Computed values

When a 4H-SiC channel with a HfTiO$_{4}$ dielectric is calculated with r²SCAN with hybrid band edges (remark: a learned potential made the glass; this method failed a lab check: barrier for electrons), the conduction band step from 4H-SiC to HfTiO$_{4}$ is -0.00300 eV.